First-principles data

PBEsol gives a neutral missing N atom (next to 3 Mo and 3 W) in WMo3N4 (space group No. 187) (32-atom cell) a mean outward relaxation of the nearest neighbours around the defect of -0.015 Å and a greatest distance moved by any host atom of 0.026 Å.

PBE predicts that Hf incorporated on the In sublattice in In2GeSiO7 (space group No. 8) (1 in 8) has a calculated largest gap near E_F of 2.246 eV and a calculated energy gap between occupied and unoccupied states of 0.000 eV.

PBEsol predicts that a neutral Zr vacancy (site 2 of 2) in Zr3NbC4 (space group R-3m) (32-atom cell, from the pure elements) (remark: doubtful: it includes the strain energy of another functional's geometry) has a ΔE_f of 9.5 eV.

LDA gives a neutral Zr vacancy in Hf3ZrN4 (space group P4/mmm) (32-atom cell) a N(E) within ~0.4 eV of E_F of 0.263 states/eV per atom.

PBE predicts that InAlN2 (space group No. 156) has a volume of 13 Å3/atom.

HSE06@PBE predicts that a two-dimensional crystal of Sn2AsBr (space group No. 31) (2 layers) has a calculated E_g of 0.7 eV.

PBEsol gives a neutral missing Cd atom in MgCdZnO3 (space group No. 156) (24-atom cell, from the pure elements) a ΔE_f of 3.6 eV.

PET-OMat-S (machine-learned potential) gives Au4Ag (space group No. 2) a volume of 18 Å3/atom.